Calculated properties

We ran r²SCAN+rVV10 on the (V_N + H) complex near the h-BN/monolayer-WSe2 interface (1.9 Å into the h-BN from interface 1) (remark: one site in one model; its depth differs with its charge; this method missed its lab check) and found that its length of the B-H bond, charge 0 is 1.191 Å, its harmonic B-H stretch wavenumber, charge state 0 is 2594 1/cm, its anharmonic ν̃(B–H) stretch, charge state 0 is 2491 1/cm, its harmonic B–D stretching frequency, charge state 0 is 1912 1/cm and its anharmonic ν(B-D), q = 0 is 1855 1/cm.